Calculated properties

antiperovskite ZnFe3C, Ga-for-Zn substitution (Ga_{Zn}), 1-in-8 replacement / r2SCAN+rVV10 / substitution energy -0.3 eV
Sc4BiAs2 (P21/m), Sn substituting for Bi, 1 in 4 / SevenNet-0 (machine-learned potential) (remark: doubtful: it relaxed to a cell whose proportions differ from the given one's by over 8%) / substitution energy -0.1 eV